DFT results

Q: What does rev-vdW-DF2//r²SCAN+rVV10 give for the etch step (*O)2Si(CH3)2 + HF(g) → (*O)2SiF(CH3) + CH4(g) (HF replacing CH3) on amorphous SiO2 slab with 4.1 Si-bound CH3 groups per nm² of surface (attack on the 1.84 Å bond of the Si with pre-reaction bonds to O (1.64, 1.65 Å) and C (1.84, 1.85 Å), in a cell of 1.45 nm²) (remark: not checked against measurements; one patch of a glass that a learned potential made; one site of one small amorphous model)?
A: The pre-reaction adsorption energy (negative = favorable) is -0.39 eV.

Q: What does rev-vdW-DF2//r²SCAN+rVV10 give for the etch step (*Si)2(*SiCl)SiCl + H2O(g) → (*Si)2SiCl(OH) + *SiHCl (H2O breaking the Si-Si dimer bond) on Cl-terminated Si(100)-(2×1) (one Cl per dimer atom) (1.18 nm² supercell) (remark: not checked against measurements)?
A: The pre-reaction adsorption energy (negative = favorable) is -0.12 eV and the energy change on forming the product from the separated reactants is -0.17 eV.

Task: estimate the HSE06-D3(BJ)//r²SCAN+rVV10 result for the reaction SbH3(g) → SbH2* + H* (dissociative adsorption) at the two atoms of one dimer (bare Ge and bare Ge) on Si(001)-(2×1) with all other surface sites capped by H (surface cell area 2.36 nm²) (remark: not checked against measurements).
Answer: adsorption energy prior to reaction, negative for binding -0.98 eV and E(product) − E(separated reactants) -2.37 eV